Computed values

- Sc2O(101) slab (I41/amd, #141), 11.9 Å thick: HSE12s average DOS within approximately ±0.2 eV of the Fermi level 0.604 states/eV per atom
- Ba4ZnAl (P4/mmm, #123), neutral Al self-interstitial (Al_i), 24-atom cell, μi = μi(pure element): r2SCAN+SOC (remark: doubtful: it includes the strain energy of another functional's geometry) formation energy 0.4 eV
- SrPtAl2Si(100) slab (I4mm, #107), 8.4 Å thick: SCAN+rVV10 work function φ 3.9 eV
- MgAlGaS2Se2 (P1, #1): PET-OMAD-S (machine-learned potential) mixing energy relative to MgGa2S2Se2 and MgAl2S2Se2 in the P1 structure -0.493 meV per atom
- Pb4CdS5(100) slab (Immm, #71), 6.1 Å thick: PBEsol calculated E_gap 0.0 eV
- MgTl2Cl4 (C2/m), (100) surface, 11.6 Å film: PBEsol γ_surf 0.1 J/m²
- ScZrCoSi2(001) slab (C2/m, #12), 8.2 Å thick: HSE06 (remark: doubtful: it includes the strain energy of another functional's geometry) γ_surf 2.2 J/m²
- rock salt SnTe (Fm-3m, #225), P dopant on a Sn site (P_Sn), 1 out of 16: r2SCAN (remark: doubtful: the cells may differ in a second way, such as a distortion that only some of them made, so their differences needn't come from the stated change) a-axis length 6.385 Å, average distance from the dopant site to its 6 nearest neighbors 3.217 Å, change in average atomic volume 0.659 %
- MoReS3Te (Pm, #6): v2-sregTM average DOS within approximately ±0.4 eV of the Fermi level 0.429 states/eV per atom
- SrThBr6 (Pmma, #51): r2SCAN+D3(BJ) enthalpy of formation -2.3 eV atom⁻¹
- Ba6CaMg (I4/mmm), (100) surface, 6.4 Å film: r2SCAN average DOS within approximately ±0.2 eV of the Fermi level 1.086 states/eV per atom
- Sc2ZrAl5 (I4/mmm), (100) surface, 4.1 Å film: r2SCAN work function φ 3.8 eV